ordered Zn₀.₂₅Cd₀.₇₅Se₀.₅S₀.₅ (No. 6) was studied in HSE06@PBE, where its calculated electronic band gap equals 1.7 eV.
Within HSE06@PBE, the (010) surface of Li2TaNbO6 (Amm2) (13.1 Å film) is found to have a calculated electronic band gap of 5.4 eV.
Within HSE06@PBE, SnGeSi₄O₁₂ (No. 5) is found to have a calculated electronic band gap of 5.5 eV.
Nb6BiSb (Pm-3) was studied in PBEsol, where its calculated electronic band gap equals 0.0 eV.